Formula & System & Theory & Remark & Quadrupole coupling C_Q of ⁷¹Ga [MHz] & Field-gradient asymmetry η \\
\hline
low-density amorphous InGaZnO₄ (5.24 g/cm³) & Ga atom (bonded to 4 O at 1.81 to 1.94 Å), defect-free quenched configuration #7 & r2SCAN & such values missed their lab check; a learned potential made the glass; the sign means little, as η is near 1 & 23.0 & 0.90 \\